First-principles data

1. GaMn5 (131) surface [Cmmm, orthorhombic], slab: large: RPBE (remark: relaxed again to a c axis 7% shorter than its try's) ΔE_ads(CH3) at the RPBE level 0.42 eV
2. Rh2Mg3Pr4 (001) surface [P2/m, monoclinic], slab: large: RPBE ΔE_ads(CH3) at the RPBE level 0.63 eV